AlInO₃ [Pnma], (1 0 0) surface by r2SCAN → ionization potential (IP) 7.60 eV
GeS₅Sc₂ [P-1], (0 1 0) surface by r2SCAN → ionization potential (IP) 6.26 eV
O₄Rb₄Sn [I4₁/acd], (1 0 0) surface by r2SCAN → ionization potential (IP) 2.99 eV
AsFS [P2₁2₁2₁], (1 0 1) surface by r2SCAN+rVV10 → ionization potential (IP) 6.33 eV
Al₂GeSb₄Zn [I-42m], (1 0 2) surface by r2SCAN → ionization potential (IP) 4.87 eV
CeO₁₂V₄ [I4₁/acd], (1 0 1) surface by r2SCAN → ionization potential (IP) 8.14 eV
Al₆O₁₂W [R-3], (0001) surface by r2SCAN → ionization potential (IP) 7.50 eV
Cs₂STe₂ [P2₁], (0 0 1) surface by r2SCAN+rVV10 → ionization potential (IP) 4.19 eV
Mo₂Nb₂O₁₂RbTl [R3m], (11-20) surface by r2SCAN → ionization potential (IP) 5.53 eV
Ba₃Ir₂O₉ [P6₃/mmc], (0001) surface by r2SCAN → ionization potential (IP) 4.87 eV
BeLiP [P4/nmm], (0 0 1) surface by r2SCAN+rVV10 → ionization potential (IP) 3.25 eV
MgO₆PtTe [P321], (10-10) surface by r2SCAN → ionization potential (IP) 6.80 eV